compound & case & theory & remark & step energy per repeat unit along the edge [meV] & formation energy per unit length of step edge [meV/Å] \\
\hline
MoSi2 & [1-10] step on the (110) surface, C11b structure, unreconstructed, one layer high, from the vicinal (1 1 -1) surface with terraces 7.8 Å wide, second lowest-energy edge termination in PBEsol at midway chemical potentials, whose least coordinated atom is Si with 5 neighbours, stoichiometric & RPBE on rescaled PBEsol geometries & the same calculation in r2SCAN+rVV10 missed its lab check & 548 & 120.0 \\